First-principles data

CsRbAsBr$_{5}$ (Imm2); PET-OMat-S (machine-learned potential); polycrystalline transverse sound velocity 1.105 km s⁻¹; Debye temperature from elastic constants 106.0 K